DFT results

| Compound | Space group | System | Theory | Remark | Result |
|---|---|---|---|---|---|
| clean Mo(110) | - | Zn atom (bonded to 2 C, and to 4 Mo of the surface) of intact adsorbed ZnEt2, adsorbed at an areal density of 0.89/nm² | r²SCAN+rVV10 | at best metastable, as a reacted form is lower | minimum bond distance r_min(Zn–C) 1.98 Å; max. Zn-C bond distance 2.21 Å; d_min(Zn_ads–Mo_surf) 2.58 Å; longest Zn–Mo(surf) bond length 3.10 Å; height relative to the topmost heavy atom of the surface before adsorption 2.1 Å |
| gas-phase reaction Zr(tBu)Cl3 → ZrHCl3 + Me2C=CH2 | - | - | transition-state theory on r²SCAN-D4//PBE0-D3(BJ) | not checked against measurements; the saddle lies below the separated products | log10 of the first-order rate coefficient at the high-pressure limit, in s⁻¹, at 200 °C 0.1; log10 of the first-order rate coefficient at the high-pressure limit, in s⁻¹, at 300 °C 2.4; log10 of the first-order rate coefficient at the high-pressure limit, in s⁻¹, at 400 °C 4.1 |
| one Nb atom on a free-standing pristine ZrS2 monolayer with the octahedral 1T structure | - | - | RPBE on r²SCAN+rVV10 geometries | not checked against measurements | activation energy for penetration of the sheet from the site where it lands 2.21 eV |
| monoclinic indium aluminum nitride InAl7N8 | Cm | cobalt substitutional on aluminum, atomically ordered alloy, substitution at the 4b Wyckoff site, 4 neighbouring N atoms, average site–N distance 1.89 Å | r²SCAN | - | Bader charge on Co for defect charge state q = +2 1.31 e; Bader charge on Co for defect charge state q = 0 1.33 e; Bader charge on Co for defect charge state q = -1 1.07 e |
| bare β-Si3N4 (0001) surface | - | O atom (in CH3O; bonded to C, and to Si of the surface) of reacted MeOH (split into CH3O (on Si) and H (on N)), adsorbed at an areal density of 0.67/nm² | r²SCAN ΔSCF on r²SCAN+rVV10 geometries | not checked against measurements; the surface is metastable, as it has a lower form; other products may be lower | O 1s core-electron binding energy shift (ΔCEBE) relative to O bonded to H and C in an isolated methanol molecule -1.79 eV; initial-state part of the O 1s shift (relative to O bonded to H and C in gaseous MeOH) 0.41 eV; final-state (screening) part of the O 1s shift (relative to O bonded to H and C in gaseous MeOH) -2.20 eV |
| gas-phase ion-pair formation e⁻ + SiMe2(iPr) → SiMe2⁻ + iPr⁺ + e⁻ | - | - | CCSD(T)//ωB97X-D3(BJ) | not checked against measurements | thermochemical onset at 0 K 9.33 eV |
| clean NiAl(110) | - | Br atom (in Br3Si; bonded to Si; one of 2 alike) of reacted SiBr4 (split into Br3Si (on Al and Ni) and Br (on Al and Ni)), adsorbed at an areal density of 1.08/nm² | PBEsol ΔSCF on r²SCAN+rVV10 geometries | its lab check passed, but had no case like this; other products may be lower | Br 3d5/2 core-level binding energy relative to E_F (calibrated against one experimental peak) 69.25 eV |
| reaction SiN(CH3)2* → N(CH3)2* + Si* on Si-terminated hexagonal MoSi2(10-11) | - | - | RPBE//rev-vdW-DF2 | not checked against measurements | ΔE_rxn (species adsorbed separately) 0.21 eV |